LDA (VWN) run on K2FeRuS6 in R3m, #160 (remark: doubtful: it includes the strain energy of another functional's geometry) finished: alloy formation enthalpy from the R-3m parent compounds KRuS3 and KFeS3 = 2.496 meV atom⁻¹